DFT results

Mg2ScTaO6 (magnesium scandium tantalum oxide) (R3) by r²SCAN+rVV10 -> enthalpy of formation -3.30 eV atom⁻¹
Mg2RhPdSb2 (magnesium rhodium palladium antimonide) (P-4m2) by r2SCAN -> enthalpy of formation -0.62 eV atom⁻¹
CsCl-type CaTl (Pm-3m) by r²SCAN+rVV10 -> enthalpy of formation -0.54 eV atom⁻¹ [observed: formation enthalpy = -0.8457 eV/atom]
La2BaGeF4 (R-3m) by r²SCAN+rVV10 -> enthalpy of formation -3.33 eV atom⁻¹
La-Mg-Ga compound LaMg2Ga2 (I4/mmm) by PBEsol -> enthalpy of formation -0.46 eV atom⁻¹
NaOs3O9 (sodium osmium oxide) (P4/mmm) by r2SCAN -> enthalpy of formation -1.19 eV atom⁻¹
NaMgSb (sodium magnesium antimonide) (P4/nmm) by r2SCAN -> enthalpy of formation -0.66 eV atom⁻¹
CoBe3 (P63/mmc) by r2SCAN -> enthalpy of formation -0.18 eV atom⁻¹